bulk CuCl [F-43m], etch reaction CuCl(s) + H(Me2amd)(g) → Cu(Me2amd)(g) + HCl(g) (Me2amd = N,N'-dimethylacetamidinate) by r²SCAN+rVV10 => overall reaction energy per atom removed 3.57 eV
β-ZrF$_{4}$(100) surface, reaction Zr* + 4 F* + 3 Hdmae(g) → Zr vacancy + ZrF(dmae)3(g) + 3 HF(g) (dmae = 2-dimethylaminoethoxide) at a top Zr atom (originally bonded to 6 F), 1.54 nm² cell by rev-vdW-DF2//r²SCAN+rVV10 (remark: r2SCAN+rVV10 missed its lab check on which materials etch) => overall reaction energy per atom removed 2.80 eV
MgCl$_{2}$ (bulk) [R-3m], etch reaction MgCl2(s) + CNCH3(g) → MgCl2(CNCH3)(g) by ωB97M-V//r²SCAN+rVV10 (remark: only r2SCAN+rVV10 has a lab check's verdict) => overall reaction energy per atom removed 1.68 eV
(10$\bar{1}$4)-oriented MnCl$_{2}$ surface, reaction Mn* + 2 Cl* + CNCH3(g) → Mn vacancy + MnCl2(CNCH3)(g) at a top Mn atom (originally bonded to 5 Cl), 1.58 nm² cell by RPBE//r²SCAN+rVV10 (remark: not checked against measurements) => overall reaction energy per atom removed 0.30 eV